First-principles data

With r²SCAN, we obtain for MgZrAs in P4/nmm, tetragonal a wavelength of the reflectance dip of 600 nm and a reflectance at the dip of 40 %. With r²SCAN, we obtain for Sr₄Zn₃In in Pmm2, orthorhombic a wavelength of the reflectance dip of 570 nm and a reflectance at the dip of 46 %. With r²SCAN, we obtain for Fe₂Rh in Cmmm, orthorhombic a wavelength of the reflectance dip of 630 nm and a reflectance at the dip of 55 %. Calculations on Mg₆Ga₅Sn in Cmmm, orthorhombic with r²SCAN yield a wavelength of the reflectance dip of 690 nm and a reflectance at the dip of 67 %. With r²SCAN, we obtain for MnCo₂Zn₂ in R-3m, rhombohedral a wavelength of the reflectance dip of 520 nm and a reflectance at the dip of 46 %. With r²SCAN, we obtain for TaCoRuIr in Pmmm, orthorhombic a wavelength of the reflectance dip of 690 nm and a reflectance at the dip of 56 %. Calculations on V₂Mo₈Al in C2/m, monoclinic with r²SCAN yield a wavelength of the reflectance dip of 390 nm and a reflectance at the dip of 57 %. With r²SCAN, we obtain for Li₂PdPtH₆ in R-3, rhombohedral a wavelength of the reflectance dip of 610 nm and a reflectance at the dip of 41 %. With r²SCAN, we obtain for BaZn₂GaP in I4mm, tetragonal a wavelength of the reflectance dip of 720 nm and a reflectance at the dip of 44 %. Calculations on TiTaInC in P-6m2, hexagonal with r²SCAN yield a wavelength of the reflectance dip of 600 nm and a reflectance at the dip of 44 %. Calculations on BiO2 in P42/mnm with r²SCAN yield a wavelength of the reflectance dip of 700 nm and a reflectance at the dip of 5 %. With r²SCAN, we obtain for La₃Sn in Pm-3m, cubic a wavelength of the reflectance dip of 470 nm and a reflectance at the dip of 50 %. Calculations on CuAu12Zn3 in P4/mmm with r²SCAN yield a wavelength of the reflectance dip of 520 nm and a reflectance at the dip of 41 %. Calculations on LaMn₃Ti₄O₁₂ in Im-3, cubic with r2SCAN+U yield a wavelength of the reflectance dip of 390 nm and a reflectance at the dip of 14 %. Calculations on V₂AuN in R-3m, rhombohedral with r²SCAN yield a wavelength of the reflectance dip of 650 nm and a reflectance at the dip of 56 %. With r²SCAN, we obtain for Pt₂ZrIn in Fm-3m, cubic a wavelength of the reflectance dip of 440 nm and a reflectance at the dip of 35 %.